Simulation summary

Within ωB97X-D3(BJ), gaseous SnMe2(OH)2⁻ (doublet, anion of: dihydroxodimethyltin) is found to have an E_ZPE of 2.593 eV.